According to HSE06 hybrid DFT, In5O18RhV2Zn4 (space group C2/m, No. 12) has an ω of the strongest Raman line (ω > 50 cm⁻¹, HSE06) of 869 cm-1, a HSE06-calculated scattering efficiency S of the strongest Raman band above 50 cm⁻¹ of 342.9 10⁻⁹ per cm and steradian, a HSE06-calculated total Raman efficiency S_tot for shifts above 50 cm⁻¹ without LO lines of 957.8 10⁻⁹ per cm and steradian, a fraction of the total integrated Raman intensity in the strongest peak (HSE06) of 36 % and a frequency of the highest optical mode at Γ calculated with the HSE06 hybrid functional, neglecting LO–TO splitting of 869 cm-1.